With HSE06 on r²SCAN+rVV10 geometries, we obtain for the 8-formula-unit CaTiO3 perovskite supercell with 1 Sr substituted for Ca and 1 Hf for Ti (one quasi-random cell, stress-free) (remark: not checked against measurements; the perovskite cell's tilts and polarity may come from its cation order) a formation energy relative to 0.875 perovskite CaTiO3 + 0.125 perovskite SrHfO3 of 54.3 meV per formula unit.